Simulation summary

Formula  System  Method  Remark  Monolayer formation energy per molecule from the uncoated substrate and the vapor (negative values favorable) [eV]
adsorbate-free Cu(100) surface  ordered monolayer of the amine C18H39N (R-NH2 → RNH2*, R = octadecyl), grafting density 4.51 molecules/nm², 2 per simulation cell  optB88-vdW on rev-vdW-DF2 geometries  not checked against measurements  -2.75